First-principles data

Crystal & Symmetry & Functional & Mean atomic volume [Å^3/atom] \\
\hline
Tl3Bi3Te2Se4 & P-3m1 & r2SCAN & 31.9 \\